PET-OMat-S (machine-learned potential) predicts that the chromium vanadium tungsten nitride CrV2WN4 (#187) has a min. optical phonon freq. at Γ (imag. as negative) of 119.4 cm-1.
PBEsol+DMFT predicts that NiPtIr6 (P4/nmm) has a largest persistent d-electron local moment in the paramagnet of 0.222 Bohr magnetons, a largest unscreened (instantaneous) d-shell local moment of 1.077 Bohr magnetons and a quasi-particle mass in units of the bare band mass of 1.124.
r2SCAN+SOC predicts that the sodium gold zirconium telluride NaAu3ZrTe4 (#111) ((100) in-plane biaxial strain of -3.6%) (remark: doubtful) has a directional harmonic mean hole mass ⟨1/mh*⟩⁻¹ of 1.867 m_e.
PET-OMAD-S (machine-learned potential) gives Ca3Y intermetallic (#65) a ΔE (vs. P4/nmm phase) of 49.67 meV per atom.
HSE06 hybrid DFT predicts that TiSSe (#5) (atomic ordering with I212121 symmetry) has a calculated bandgap of 1.83 eV.
r2SCAN meta-GGA predicts that the magnesium cadmium zinc telluride MgCd4Zn2Te7 (#44) (under uniaxial strain of -1% in the [100] direction) has a cell volume per atom of 32.9 Å³ per atom.
DFT (PBEsol) predicts that Bi3SbS3 (#11) ((100) in-plane biaxial strain of -1%) has a cell volume per atom of 29.4 Å³ per atom.
r2SCAN meta-GGA predicts that Ta6NbWC4N4 (#42) ([010] axis strained by +2%, remaining dimensions unchanged) has a mean distance to the closest neighbouring atom of 2.228 Å, a minimum distance from W to its nearest neighbors of 2.234 Å and a longest W bond length in the first coordination shell of 2.250 Å.
r2SCAN meta-GGA gives the hafnium molybdenum tin sulfide HfMoSn2S8 (#12) ((001) in-plane biaxial strain of +1.6%) an a of 12.81 Å, a unit cell dimension b of 7.534 Å, a c lattice constant of 7.081 Å, a mass per unit volume of 4.501 g/cm^3, a mean distance to the closest neighbouring atom of 2.492 Å and a minimum distance from Hf to its nearest neighbors of 2.543 Å.
HSE06+D3(BJ) gives C8H8BrNSe2 (#4) (remark: doubtful: it includes the strain energy of another functional's geometry) a formation energy of 0.03 eV/atom.
CHGNet 0.3.0 (machine-learned potential) predicts that RuMo4Ni intermetallic (#156) (P = 2.5 GPa) has a cell volume per atom of 14.7 Å³ per atom.
r2SCAN meta-GGA gives the silver tin selenide AgSn2Se3 (#71) a cell volume per atom of 24.4 Å³ per atom.